AlGaN2 in P3m1, #156 / GGA-PBE / lowest optical phonon at the zone centre (negative if imaginary): 181.9 cm⁻¹